r²SCAN gives a neutral Ge-on-Mg antisite in MgAg2GeTe4 [I-42m] (32-atom cell) a calculated gap between filled and empty levels of 0.000 eV.
r²SCAN gives Rb_{Ba} (site 2 of 2) in BaTiO3 [C2221, no. 20] (1 in every 6 substituted) a lattice constant a of 5.780 Å, a lattice constant b of 9.935 Å, a lattice constant c of 14.07 Å, a mean distance from the doped site to its 12 nearest neighbours of 2.934 Å and a change in volume per atom of 1.138 %.
r²SCAN gives VPd5 [Cmmm, no. 65] a volume of 14.7 Å³/atom.
TPSS predicts that the (11-20) surface of CdHgO2 [R-3m] (3.5 Å film) has an ionization potential of 5.70 eV.
HSEsol predicts that the (10-10) surface plane of NaIrS2 [P-3m1, no. 164] (6.3 Å thick) has a calculated smallest direct gap of 1.031 eV.
LDA gives neutral V_{Ga} (site 6 of 6) in ordered Ga0.75Al0.25P [P3m1, no. 156] (48 atoms/cell) (remark: doubtful) a net spin moment of the cell of 0.286 μB and a largest spin moment on one atom of 0.067 μB.
optPBE-vdW gives the (010) surface of VPd6Cu5 [Cmmm] (5.8 Å film) a density of states within about 0.2 eV of the Fermi level of 0.631 states/eV per atom.
LDA predicts that neutral V_{In} in YInAl2N4 [I-4, no. 82] (relative to the pure elements, supercell of 40 atoms) (remark: doubtful: it includes the strain energy of another functional's geometry) has a formation energy of 6.05 eV.
r²SCAN predicts that Sc2Ni2BiSb [R3m, no. 160] has a formation energy of -0.85 eV/atom.
PBEsol predicts that Sb_{Te} in Cd7S3Se2Te2 [Imm2, no. 44] (1 in every 4 substituted) has a substitution energy of 1.46 eV.
MACE-MPA-0 (machine-learned potential) gives a neutral Nb-on-Zr antisite in ZrNb2N3 [P-6m2] (48-atom cell, from the pure elements) a formation energy of 1.22 eV.
EV93 gives ScSbS3 [P21/m] an electron effective mass of 0.85 m_e.
PBEsol predicts that Al_{In} in TiAl3-type Pd3In (1 in every 8 substituted) has a density of states within about 0.4 eV of the Fermi level of 0.583 states/eV per atom.
r²SCAN+D3(BJ) gives Br_{Se} (next to 4 Hg) in ordered Hg0.375Zn0.625S0.625Se0.375 [P3m1, no. 156] (1 in every 9 substituted) (remark: doubtful: the moment doesn't fit the electron count, so bands are partly filled on this k-mesh) a net spin moment of the cell of 0.556 μB and a largest spin moment on one atom of 0.028 μB.
r²SCAN+D3(BJ)-ATM predicts that CaNb2O6 [C2/m, no. 12] has an electron effective mass of 1.21 m_e.
HSEsol gives the (100) surface of Y2Rh2Zn [C2/c] (9.5 Å film) a calculated band gap of 0.00 eV.
PET-OMat-S (machine-learned potential) predicts that TiNbAl6 [C2/m, no. 12] has a lowest optical phonon at the zone centre (negative if imaginary) of 159.9 cm⁻¹.
r²SCAN gives the (100) surface plane of ordered Hf0.5Ti0.5S2 [P21, no. 4] (11.6 Å thick) an ionization potential of 6.29 eV.
r²SCAN predicts that Bi_{Ge} in SrSnGeO5 [C2/c, no. 15] (1 in every 4 substituted) (remark: doubtful) has a calculated widest gap near the Fermi level of 1.034 eV.
PBEsol predicts that Zr3Ti3Sn2Si [P-62m, no. 189] has an elastic constant C33 of 160.6 GPa, an elastic constant C44 of 91.83 GPa and a Poisson's ratio (Hill average) of 0.266.
BEEF-vdW predicts that the (11-20) surface plane of AgInSeTe [R3m, no. 160] (6.7 Å thick) has an ionization potential of 5.36 eV.
r²SCAN gives neutral Sn_{i} in V2SnO6 [P-31m, no. 162] (27 atoms/cell) a largest shift of a host atom of 0.386 Å.
HSE06 gives In4BiSb3 [I4mm, no. 107] (remark: doubtful: it includes the strain energy of another functional's geometry) a formation energy of 0.00 eV/atom.
PBEsol predicts that Ru substituting for Sn in α-Sn [Fd-3m] (1 in 32) has a substitution energy of 2.07 eV.